First-principles data

Co$_4$Zr$_4$Ge$_7$ [I4/mmm] by PBE → net magnetization 0.00 Bohr magnetons per atom
BiSbS3, sheet by PBE → calculated electronic band gap 0.77 eV